Simulation summary

LiZrPtTl [#216] / r2SCAN+rVV10 / frequency of the lowest Γ-point optical mode: 130 cm⁻¹ / highest optical phonon frequency for q → 0 including the nonanalytic term: 363 cm⁻¹
Li₇Ba₂Au [#160] / DFT (r2SCAN) / frequency of the lowest Γ-point optical mode: 21 cm⁻¹ / highest zone-centre vibrational wavenumber excluding the longitudinal-optical (LO) shift: 353 cm⁻¹ / frequency of Ba vibrating in phase with its periodic images: 46 cm⁻¹
LiLaTe₂ [#14] / r2SCAN+rVV10 / frequency of the lowest Γ-point optical mode: 55 cm⁻¹ / highest optical phonon frequency for q → 0 including the nonanalytic term: 356 cm⁻¹
Be2SiO4 [R-3] / r2SCAN+rVV10 / frequency of the lowest Γ-point optical mode: 160 cm⁻¹ / highest optical phonon frequency for q → 0 including the nonanalytic term: 1127 cm⁻¹